Simulation summary

an extra H atom in amorphous WN, mean over cells by r2SCAN on a learned potential's geometries (remark: a learned potential made the glass) => mean hop length along the easiest endless path 1.6 Å
bare (110)-oriented tantalum surface, ordered monolayer of the thiol C4H10S (R-SH → RS* + ½ H2, R = butyl), 3.72 molecules/nm², 2 per cell by rev-vdW-DF2 => number of tail bonds in the gauche conformation 0 per cell, number of adsorbate–surface bonds averaged over the molecules 4 per molecule, mean S_ads–Ta_surf bond length 2.58 Å
Sn–O bond cleavage in Sn(OH)<sub>3</sub>-OSn(OH)<sub>3</sub> (SnO<sub>2</sub> cluster model) by acetic acid in aqueous solution, extra explicit waters: 3, etchant: 1 M, path: new group binds to the metal first by PBE0-D3(BJ)/SMD//B3LYP-D4 (remark: this method missed its lab check; the change with temperature is unreliable; the metal has fewer neighbors than in many solids, so may react far more easily than its film; the metal may hold too few waters; ωB97M-V's barriers on metals are below measured ones; forms with a further bridge, which can be much lower, were left out) => log₁₀(k<sub>TST</sub>/s⁻¹) per bond (80 °C, [etchant] = 1 M) 5.1
aqueous equilibrium [TeF4(H2O)] + F⁻ ⇌ [TeF5(H2O)]⁻ by PBE0-D3(BJ)/SMD//B3LYP-D4 with 12 explicit outer waters (remark: the same calculation in ωB97M-V/SMD missed its lab check; the method's mean absolute error on like measurements is 2.2 log units) => lg K for complex formation at 25 °C -0.8